amorphous ZrO2–TiO2–SiO2 (39 mol% ZrO2, 35 mol% TiO2, 26 mol% SiO2)
functional: r²SCAN+rVV10
remark: a learned potential made the glass
mass density ρm: 4.060 g/cm³
modulus of elasticity: 108.902 GPa
cation coordination number (mean): 5.410
bond length averaged over all bonds: 1.962 angstrom
formation energy: -3.330 eV per atom

amorphous Fe63Co26P11 (at.%)
functional: r²SCAN
remark: a learned potential made the glass
mass density ρm: 7.639 g/cm³
average coordination number: 12.505
bond length averaged over all bonds: 2.561 angstrom
formation energy: -0.034 eV per atom

amorphous Ni75P25
functional: r²SCAN
remark: a learned potential made the glass
mass density ρm: 7.936 g/cm³
average coordination number: 11.53
bond length averaged over all bonds: 2.450 angstrom
formation energy: -0.360 eV per atom

amorphous Hf41Zr35Al24 oxynitride with 10% N
functional: r²SCAN+rVV10
remark: a learned potential made the glass
mass density ρm: 6.798 g/cm³
modulus of elasticity: 130.196 GPa
cation coordination number (mean): 5.815
bond length averaged over all bonds: 2.064 angstrom
formation energy: -3.348 eV per atom

amorphous In2O3–ZnO–SnO2 (43.9 mol% In2O3, 40.3 mol% ZnO, 15.8 mol% SnO2)
functional: r²SCAN+rVV10
remark: a learned potential made the glass
dens.: 6.60 g/cm³

amorphous (La2O3)0.37(HfO2)0.63
functional: r²SCAN+rVV10
remark: a learned potential made the glass
mass density ρm: 7.439 g/cm³
modulus of elasticity: 96.316 GPa
cation coordination number (mean): 6.477
bond length averaged over all bonds: 2.319 angstrom
formation energy: -3.743 eV per atom

amorphous (SiO2)0.75(SrO)0.25
functional: a learned potential
ρ_mass: 2.835 g/cm³
number density n: 66.168 atoms/nm³
mean coordination number (CN) of cations: 4.656

a-Zr0.43Ba0.29Ta0.23Al0.05O1.8
functional: r²SCAN+rVV10
remark: a learned potential made the glass
mass density ρm: 5.808 g/cm³
modulus of elasticity: 78.129 GPa
cation coordination number (mean): 6.304
bond length averaged over all bonds: 2.301 angstrom
formation energy: -3.414 eV per atom

amorphous Si0.76Al0.17Zr0.07O0.38N1.02
functional: r²SCAN+rVV10
remark: a learned potential made the glass
mass density ρm: 3.203 g/cm³
modulus of elasticity: 199.023 GPa
cation coordination number (mean): 4.142
bond length averaged over all bonds: 1.789 angstrom
formation energy: -1.615 eV per atom

amorphous Ge22Si25Sb22Te31 (at.%)
functional: r²SCAN+rVV10
remark: a learned potential made the glass
mass density ρm: 4.966 g/cm³
modulus of elasticity: 35.951 GPa
average coordination number: 3.193
bond length averaged over all bonds: 2.607 angstrom
formation energy: 0.110 eV per atom

amorphous Ti53Nb47 oxide
functional: r²SCAN+rVV10
remark: a learned potential made the glass
mass density ρm: 4.248 g/cm³
modulus of elasticity: 94.011 GPa
cation coordination number (mean): 5.689
bond length averaged over all bonds: 1.956 angstrom
formation energy: -3.062 eV per atom

amorphous Si70B30 oxynitride with 9% N
functional: r²SCAN+rVV10
remark: a learned potential made the glass
mass density ρm: 2.175 g/cm³
modulus of elasticity: 60.149 GPa
cation coordination number (mean): 3.689
bond length averaged over all bonds: 1.571 angstrom
formation energy: -2.633 eV per atom

amorphous Al0.76Si0.24O1.12N0.33
functional: r²SCAN+rVV10
remark: a learned potential made the glass
mass density ρm: 3.003 g/cm³
modulus of elasticity: 156.653 GPa
cation coordination number (mean): 4.317
bond length averaged over all bonds: 1.797 angstrom
formation energy: -2.655 eV per atom

amorphous Fe63Zr20P17 (at.%)
functional: r²SCAN
remark: a learned potential made the glass
dens.: 6.94 g/cm³

amorphous Si0.63Al0.37O1.56N0.17
functional: a learned potential
ρ_mass: 2.528 g/cm³
number density n: 75.545 atoms/nm³
mean coordination number (CN) of cations: 4.093

amorphous (TiO2)0.785(Ta2O5)0.075(ZnO)0.14
functional: r²SCAN+rVV10
remark: a learned potential made the glass
mass density ρm: 4.832 g/cm³
modulus of elasticity: 120.651 GPa
cation coordination number (mean): 5.562
bond length averaged over all bonds: 1.956 angstrom
formation energy: -3.096 eV per atom

amorphous Te90As10
functional: r²SCAN+rVV10
remark: a learned potential made the glass
dens.: 5.66 g/cm³

amorphous Si0.65Al0.22Y0.13O0.77N0.71
functional: r²SCAN+rVV10
remark: a learned potential made the glass
mass density ρm: 3.268 g/cm³
modulus of elasticity: 161.150 GPa
cation coordination number (mean): 4.402
bond length averaged over all bonds: 1.862 angstrom
formation energy: -2.176 eV per atom

amorphous (SiO2)0.722(ZnO)0.247(Al2O3)0.031
functional: r²SCAN+rVV10
remark: a learned potential made the glass
dens.: 2.74 g/cm³

amorphous ZrO2–SiO2 (74 mol% ZrO2, 26 mol% SiO2)
functional: r²SCAN+rVV10
remark: a learned potential made the glass
mass density ρm: 4.602 g/cm³
modulus of elasticity: 104.824 GPa
cation coordination number (mean): 5.744
bond length averaged over all bonds: 2.041 angstrom
formation energy: -3.448 eV per atom

amorphous Ga5Ge23Se72 (at.%)
functional: r²SCAN+rVV10
remark: a learned potential made the glass
mass density ρm: 4.109 g/cm³
modulus of elasticity: 14.279 GPa
average coordination number: 2.597
bond length averaged over all bonds: 2.382 angstrom
formation energy: -0.196 eV per atom

amorphous (In2O3)0.533(Al2O3)0.371(SiO2)0.095
functional: r²SCAN+rVV10
remark: a learned potential made the glass
mass density ρm: 5.327 g/cm³
modulus of elasticity: 120.302 GPa
cation coordination number (mean): 5.071
bond length averaged over all bonds: 2.013 angstrom
formation energy: -2.401 eV per atom

amorphous Ti58Ni42 (at.%)
functional: r²SCAN
remark: a learned potential made the glass
mass density ρm: 6.160 g/cm³
average coordination number: 12.457
bond length averaged over all bonds: 2.727 angstrom
formation energy: -0.247 eV per atom

amorphous W68Al14Zr6B12 (at.%)
functional: r²SCAN
remark: a learned potential made the glass
dens.: 14.7 g/cm³